Simulation summary

decomposition of adsorbed CCHO to adsorbed HCO and adsorbed atomic carbon on the Ru(0001) surface was studied in optB88-vdW//rev-vdW-DF2 (remark: not checked against measurements), where its reaction energy (each species adsorbed separately) equals -0.03 eV. The reaction I* + H* → HI(g) (recombinative desorption) at neighbouring atoms of two dimers in one row (Si-I and Si-H) on otherwise clean Si(001)-2×1 (2.36 nm² cell) was studied in RPBE//r²SCAN+rVV10 (remark: not checked against measurements; a bare dimer is flat rather than buckled in some state; the reference surface relaxed to a lower form), where its reaction energy (to the separated products) equals 2.06 eV. The reaction O-H* + Hf(OtBu)4 → O-Hf(OtBu)3* + tBuOH (Hf(OtBu)4 = tetrakis(tert-butoxo)hafnium) at a full inhibitor layer of bis(dimethylamino)dimethylsilane (bound by SiMe2(NMe2)2 + H* → SiC4H12N* + C2H7N; 1.7 per nm²) on amorphous HfO2 with 6.7 OH per nm² (1.19 nm² cell) was studied in HSE06-D3(BJ)//r²SCAN+rVV10 (remark: not checked against measurements; a surface atom is drawn up, over an unknown barrier; one patch of a glass that a learned potential made), where its reaction energy (from the separated reactants to the adsorbed products) equals 0.16 eV and its reaction energy (from the separated reactants to the separated products) equals 0.49 eV. Within optB88-vdW//rev-vdW-DF2, the surface reaction SiH2CH3_ads → CH3_ads + SiH2_ads on tetragonal MoSi2(112), Si termination (remark: not checked against measurements) is found to have a reaction energy (each species adsorbed separately) of -0.29 eV. Within rev-vdW-DF2//r²SCAN+rVV10, the reaction N-H* + Hf(NMe2)4 → N-Hf(NMe2)3* + HNMe2 (Hf(NMe2)4 = tetrakis(dimethylamido)hafnium) at a full inhibitor layer of (dimethylamino)trimethylsilane (bound by SiMe3(NMe2) + H* → SiC3H9* + C2H7N; 2.0 per nm²), less one molecule per cell, on beta-Si3N4 (0001) with 6.0 OH and 6.0 NH groups per nm² (1.50 nm² cell) (remark: not checked against measurements; other bonds change too; the slab has a lower form) is found to have a reaction energy (from the separated reactants to the separated products) of -0.26 eV. Within optB88-vdW//rev-vdW-DF2, the loss of one H atom from adsorbed CH3CCH to the Mo(111) surface, leaving CH2CCH* and H* (remark: not checked against measurements) is found to have a reaction energy (each species adsorbed separately) of -0.36 eV. H–I bond scission of HI* to H* + I* over the Si termination of NbSi2(10-12) was studied in rev-vdW-DF2 (remark: not checked against measurements), where its reaction energy (each species adsorbed separately) equals -1.76 eV. Within optB88-vdW//rev-vdW-DF2, the loss of one H atom from adsorbed OCHNCHO to the Cu(111) surface, leaving OCHNCO* and H* (remark: not checked against measurements) is found to have a reaction energy (each species adsorbed separately) of 1.01 eV. Within optB88-vdW//rev-vdW-DF2, the reaction CNH* → CN* + H* on Ru/Si-terminated CsCl-type RuSi(110) (remark: not checked against measurements) is found to have a reaction energy (each species adsorbed separately) of 0.45 eV. the dissociation of adsorbed cyclo[CH2CH2CHCHCH] into adsorbed cyclopentadiene and H on the Si-terminated (111) surface of NiSi2 was studied in r²SCAN+rVV10//rev-vdW-DF2 (remark: not checked against measurements), where its reaction energy (each species adsorbed separately) equals 0.09 eV. Within HSE06-D3(BJ)//r²SCAN+rVV10 with a ωB97M-V cluster correction, the reaction O-SiH2(NEt2)* + NH2 → O-SiH2(NEtCHMe)* + NH3 (hydrogen abstraction by a radical; following O-H* + SiH2(NEt2)2 → O-SiH2(NEt2)* + HNEt2; the grafted Si is bonded to one O of the surface) on α-cristobalite SiO2(101) with 4.9 single silanols per nm² (1.63 nm² cell) (remark: not checked against measurements) is found to have a reaction energy (from the separated reactants to the separated products) of -0.66 eV, a reaction energy (from the separated reactants to the adsorbed products, before desorption) of -0.80 eV and a desorption energy of the gaseous product of 0.14 eV. Within r²SCAN+rVV10, the reaction PhNMe2 → C8H10N* + H* (by C-H scission, with the H going to the surface's N; PhNMe2 = N,N-dimethylaniline) on clean (100) surface of TiN (1.16 nm² cell) (remark: not checked against measurements) is found to have a reaction energy (from the separated reactants to the adsorbed products) of -0.26 eV. the reaction NH* + O* → OH* + N* on Al/Ni-terminated NiAl(110) was studied in r²SCAN+rVV10//rev-vdW-DF2 (remark: not checked against measurements), where its reaction energy (each species adsorbed separately) equals 0.81 eV. Within HSE06-D3(BJ)//r²SCAN+rVV10, the reaction C (second layer) + Si (top layer) → C (top layer) + Si (second layer) (direct exchange between the top two layers; the two bonded atoms swap places directly, with no adatom or vacancy to help) on hydrogen-passivated silicon (001) 2×1 surface at −3.0% strain parallel to the surface (2.22 nm² cell) (remark: not checked against measurements) is found to have a reaction energy of -0.24 eV. Br–H bond scission of HBr* to Br* + H* over the Si termination of Mo5Si3(110) was studied in rev-vdW-DF2 (remark: not checked against measurements), where its reaction energy (each species adsorbed separately) equals -2.02 eV. Within ωB97M-V//r²SCAN+rVV10, the reaction C2H5O* → C2H4 + O* + H* at a full inhibitor layer of ethanol (bound by EtOH + OH* → C2H5O* + H2O; 3.4 per nm²) on a-WO3 with 4.1 OH/nm² (W native oxide model) (1.46 nm² cell) (remark: r2SCAN+rVV10 missed its lab check on layers' densities and losses; may be too low, as electrons probably enter the slab's coarsely sampled conduction band; one patch of a glass that a learned potential made) is found to have a reaction energy (to the adsorbed products) of 0.82 eV, a reaction energy (to the separated products) of 1.16 eV and a desorption energy of the gaseous product of 0.34 eV. the surface reaction MoO2Br2* + SiH3* ⟶ MoO2Br* + SiH3Br* on the Si-terminated Mo3Si(110) slab was studied in rev-vdW-DF2 (remark: this method puts whole depositions too far uphill), where its reaction energy (each species adsorbed separately) equals 0.12 eV. the surface reaction Ir(CH2CHCH2)(CO)_ads → Ir(CH2CHCH2)_ads + CO_ads over Ir(211) was studied in optB88-vdW//rev-vdW-DF2 (remark: this method puts whole depositions too far uphill), where its reaction energy (each species adsorbed separately) equals -0.21 eV. RuH* + H* → Ru* + H2* on the aluminum-terminated (100) surface of RuAl was studied in rev-vdW-DF2 (remark: this method puts whole depositions too far uphill), where its reaction energy (each species adsorbed separately) equals 0.58 eV. Within ωB97M-V//r²SCAN+rVV10, the reaction O-H* + SiMe3Cl → O-SiMe3* + HCl (SiMe3Cl = chlorotrimethylsilane) on amorphous Al2O3 with 7.2 OH per nm² (1.11 nm² cell) (remark: not checked against measurements; one patch of a glass that a learned potential made; other bonds change too; the slab has a lower form) is found to have a reaction energy (from the separated reactants to the adsorbed products) of -0.74 eV, a reaction energy (from the separated reactants to the separated products) of -0.45 eV and a desorption energy of the gaseous product of 0.29 eV. Within optB88-vdW//r²SCAN+rVV10, the reaction O-[C3H9Si]* + Hf(NMe2)4 → O-Hf(NMe2)3* + [C3H9Si]NMe2 (Hf(NMe2)4 = tetrakis(dimethylamido)hafnium) at a full inhibitor layer of (dimethylamino)trimethylsilane (bound by SiMe3(NMe2) + H* → SiC3H9* + C2H7N; 3.4 per nm²) on amorphous TiO2 with 4.1 OH per nm² (1.46 nm² cell) (remark: not checked against measurements; one patch of a glass that a learned potential made) is found to have a reaction energy (from the separated reactants to the adsorbed products) of -0.51 eV and a reaction energy (from the separated reactants to the separated products) of -0.56 eV. Within optB88-vdW//rev-vdW-DF2, Al(N(CH3)2)Cl* decomposition to AlCl* and N(CH3)2* on the Al termination of Al3Ti(110) (remark: this method puts whole depositions too far uphill) is found to have a reaction energy (each species adsorbed separately) of 0.46 eV. cleavage of hydrogen from surface-bound CH2C(CH2)NH2, with CH2C(CH2)NH and H both staying adsorbed, on θ-CuAl2(001) terminated by aluminum was studied in optB88-vdW//rev-vdW-DF2 (remark: not checked against measurements; the surface itself rearranges), where its reaction energy (each species adsorbed separately) equals -0.73 eV. the reaction Al(CH3CH(CH2)CH3)2(EtCp)* → Al(CH3CH(CH2)CH3)(EtCp)* + CH3CH(CH2)CH3* on Al/Ir-terminated IrAl(110) was studied in optB88-vdW//rev-vdW-DF2 (remark: this method puts whole depositions too far uphill), where its reaction energy (each species adsorbed separately) equals -0.42 eV. The reaction HfCl4 → HfCl3* + Cl* at a full inhibitor layer of (dimethylamino)dimethyl(octyl)silane (bound by SiMe2(nOct)(NMe2) → SiC11H26N* + CH3*; 1.3 per nm²) on bare W(110) (1.48 nm² cell) was studied in optB88-vdW//r²SCAN+rVV10 (remark: not checked against measurements), where its reaction energy (from the separated reactants to the adsorbed products) equals -1.41 eV. Within rev-vdW-DF2, the reaction Ti(cyclo[CCHCHCHCH])(N(CH3)2)3* → Ti(N(CH3)2)3* + cyclo[CCHCHCHCH]* on Si-terminated C54-TiSi2(111) (remark: this method puts whole depositions too far uphill; the surface itself rearranges) is found to have a reaction energy (each species adsorbed separately) of -0.19 eV. the reaction CH3OH* → CH3* + OH* on Rh(111) precovered with 9.9 CO per nm² (1.01 nm² cell) was studied in optB88-vdW//rev-vdW-DF2 (remark: not checked against measurements), where its reaction energy (each species adsorbed separately) equals 0.60 eV. The reaction Si-C + NH3 → Si-NH2 + H-C of one molecule with one Si-C bond in a-SiBCN (8 at.% H, Si28B24N54C8H10 supercell) (lowest found in a search over such bonds) was studied in rev-vdW-DF2 on r²SCAN+rVV10 geometries (remark: the same calculation in r2SCAN+rVV10 missed its lab check on reaction energies; the glass is a bond-switching model; this glass's gap and easiest reactions may be those of defects; the attacked bond doesn't fully break), where its reaction energy (from the free gas and the empty glass, negative if favourable) equals -2.43 eV. The reaction Si-O + NH3 → Si-NH2 + H-O of one molecule with one Si-O bond in glassy Si4O5N2 (mean over 3 typical bonds) was studied in r²SCAN+rVV10 (remark: this method missed its lab check on reaction energies; a learned potential made the glass; at some sites the attacked bond doesn't fully break), where its reaction energy (from the free gas and the empty glass, negative if favourable) equals 1.56 eV. The reaction SiHCl(g) → SiHCl* (addition to dangling bonds; the Si atom bridges the two sites) at the two atoms of one dimer (bare Ge and bare Ge) on clean Si(001)-(2×1) surface (2.36 nm² cell) was studied in rev-vdW-DF2//r²SCAN+rVV10 (remark: not checked against measurements), where its reaction energy (from the separated reactants to the product) equals -2.29 eV. Within r²SCAN+rVV10//rev-vdW-DF2, the formation of Al(N(CH3)2)* and (Cp)* from Al(N(CH3)2)(Cp)* on RhAl(110) with a terminating layer of Al and Rh atoms (remark: this method puts whole depositions too far uphill) is found to have a reaction energy (each species adsorbed separately) of -0.26 eV. Within RPBE//rev-vdW-DF2, WI4_ads → WI3_ads + I_ads on silicon-terminated tetragonal WSi2(112) (remark: this method puts whole depositions too far uphill; the surface itself rearranges) is found to have a reaction energy (each species adsorbed separately) of -2.09 eV.